Simulation summary

With HSE06, we obtain for Tl3TaSe2S2 (#113) a calculated Eg (direct) of 2.99 eV.
Calculations on NaSrHg (#139) with r2SCAN+rVV10 yield a shear modulus G of 11 GPa and a modulus of elasticity of 28 GPa.